First-principles data

crystal & space group & method & result \\
\hline
Sc3Ga2Al & P4/mmm & r²SCAN & real part of the dielectric constant at a wavelength of 633 nm -1.7; imaginary permittivity ε″ at 633 nm 28 \\
Pd$_{3}$AuSn$_{2}$ & No. 26 & r²SCAN & DOS at E$_{F}$ with SOC 0.31 per eV per atom \\
tungsten(IV) telluride & No. 160 & r2SCAN+rVV10 & average W Bader charge 0.73 e; average Te Bader charge -0.36 e \\
Ag3Bi3SnS8 & R-3m & r²SCAN & ⟨V$_{Bader}$⟩(Ag) 18.8 Å3; ⟨V$_{Bader}$⟩(Bi) 22.2 Å3; ⟨V$_{Bader}$⟩(Sn) 14.8 Å3; ⟨V$_{Bader}$⟩(S) 26.1 Å3 \\